{"compound": "Ta5Pt", "space_group": "C2/m", "system": "(110) surface, 9.5 Å film", "method": "r²SCAN+SOC", "work function [eV]": 3.7}